crystal, method, remark, bulk W_sep on the GB planes [J/m^2]
(325̄3) twin boundary in TaN with the WC structure, DFT-r2SCAN, not checked against measurements, 7.11
Σ43 (761)[-111] symmetric tilt grain boundary in bcc Ta, DFT-r2SCAN, not checked against measurements, 5.42
Σ7 (111) twist grain boundary in diamond-cubic Ge, DFT-r2SCAN, not checked against measurements, 2.60
Σ83 (119)[1-10] symmetric tilt grain boundary in rock-salt HfN, DFT-r2SCAN, not checked against measurements, 3.69